First-principles data

With r²SCAN, we obtain for Y11Ge10 (space group I4/mmm, tetragonal) a principal plasma energy ratio ħω_p,mid/ħω_p,max of 1, a solar-weighted absorptance of a planar surface of 51 %, a luminous transmittance in daylight (10 nm film) of 24.5 %, a plasmonic quality factor −ε1/ε2 at 555 nm of 0.00, a reflectivity at 555 nm of 48 % and a reflectance difference between polarizations at 555 nm of 5 points.
With r²SCAN, we obtain for C36 MgNi2 (space group P63/mmc) a principal plasma energy ratio ħω_p,mid/ħω_p,max of 1, a solar-weighted absorptance of a planar surface of 33 %, a luminous transmittance in daylight (200 nm film) of 0.00 %, a plasmonic quality factor −ε1/ε2 at 555 nm of 0.60, a reflectivity at 555 nm of 63 % and a reflectance difference between polarizations at 555 nm of 1 points.
With r²SCAN, we obtain for t-PtBi2 a principal plasma energy ratio ħω_p,mid/ħω_p,max of 0.76, a solar-weighted absorptance of a planar surface of 36 %, a luminous transmittance in daylight (10 nm film) of 14 %, a plasmonic quality factor −ε1/ε2 at 633 nm of 0.15, a reflectivity at 633 nm of 64 % and a reflectance difference between polarizations at 633 nm of 0 points.
With r²SCAN, we obtain for Pt3Si4 (space group C2/m, monoclinic) a principal plasma energy ratio ħω_p,mid/ħω_p,max of 0.98, a solar-weighted absorptance of a planar surface of 39 %, a luminous transmittance in daylight (10 nm film) of 38 %, a plasmonic quality factor −ε1/ε2 at 633 nm of 0.27, a reflectivity at 633 nm of 52 % and a reflectance difference between polarizations at 633 nm of 12 points.
With r²SCAN, we obtain for Fe5Ga3 (space group Cmmm) a principal plasma energy ratio ħω_p,mid/ħω_p,max of 0.96, a solar-weighted absorptance of a planar surface of 36 %, a luminous transmittance in daylight (10 nm film) of 27 %, a plasmonic quality factor −ε1/ε2 at 633 nm of 0.33, a reflectivity at 633 nm of 60 % and a reflectance difference between polarizations at 633 nm of 5 points.
With r²SCAN, we obtain for L21 Co2MnSn a principal plasma energy ratio ħω_p,mid/ħω_p,max of 1, a solar-weighted absorptance of a planar surface of 49 %, a luminous transmittance in daylight (200 nm film) of 0.00 %, a plasmonic quality factor −ε1/ε2 at 555 nm of 0.00, a reflectivity at 555 nm of 49 % and a reflectance difference between polarizations at 555 nm of 0 points.
With r²SCAN, we obtain for V2Mn3Al (space group Cmmm) a principal plasma energy ratio ħω_p,mid/ħω_p,max of 0.95, a solar-weighted absorptance of a planar surface of 48 %, a luminous transmittance in daylight (10 nm film) of 20 %, a plasmonic quality factor −ε1/ε2 at 633 nm of 0.00, a reflectivity at 633 nm of 50 % and a reflectance difference between polarizations at 633 nm of 1 points.
Calculations on B19 WIr with r²SCAN yield a principal plasma energy ratio ħω_p,mid/ħω_p,max of 0.97, a solar-weighted absorptance of a planar surface of 42 %, a luminous transmittance in daylight (200 nm film) of 0.00 %, a plasmonic quality factor −ε1/ε2 at 555 nm of 0.00, a reflectivity at 555 nm of 50 % and a reflectance difference between polarizations at 555 nm of 12 points.